{"formula": "NiRu₆Al", "sg": "P4/mmm, #123", "xc": "PBEsol", "remark": "without LO-TO splitting", "maximum zone-center phonon frequency (no LO-TO splitting) [1/cm]": 319}
{"formula": "C₆H₅N₃OS", "sg": "P2₁, #4", "case": "P = 4 GPa", "xc": "PET-MAD-S 1.6+D3(BJ) (machine-learned potential)", "remark": "without LO-TO splitting", "maximum zone-center phonon frequency (no LO-TO splitting) [1/cm]": 3215}
{"formula": "Hf₅C₄O", "sg": "Immm, #71", "xc": "PBEsol", "remark": "without LO-TO splitting", "maximum zone-center phonon frequency (no LO-TO splitting) [1/cm]": 638}
{"formula": "Cu₂Mo₂O₇", "sg": "P-1, #2", "xc": "SevenNet-0 (machine-learned potential)", "remark": "without LO-TO splitting", "maximum zone-center phonon frequency (no LO-TO splitting) [1/cm]": 869}
{"formula": "Sn8Ge3C5", "sg": "Pm", "xc": "PET-OMAD-S (machine-learned potential)", "remark": "without LO-TO splitting", "maximum zone-center phonon frequency (no LO-TO splitting) [1/cm]": 759}
{"formula": "Mn5Fe2Ni3", "sg": "P4/mmm", "xc": "MEAM (force field)", "remark": "without LO-TO splitting", "maximum zone-center phonon frequency (no LO-TO splitting) [1/cm]": 302}
{"formula": "Ga₃Te₄", "sg": "C2/m, #12", "xc": "PET-OMat-S (machine-learned potential)", "remark": "without LO-TO splitting", "maximum zone-center phonon frequency (no LO-TO splitting) [1/cm]": 214}
{"formula": "Pd8Sn3", "sg": "C2/m", "xc": "r2SCAN", "remark": "without LO-TO splitting", "maximum zone-center phonon frequency (no LO-TO splitting) [1/cm]": 198}